Simulation summary

Calculations on Li3PS4 (I-42m, tetragonal) with PET-OMat-S (machine-learned potential) yield an average volume per atom of 20 A^3/atom.
With r²SCAN, we obtain for GaNi4Pt4 (I4/mmm, tetragonal) a cell parameter a of 7.846 Å, a c-axis lattice parameter of 3.827 Å, a calculated density of 15.29 g/cm³ and an average nearest-neighbour interatomic distance of 2.532 Å.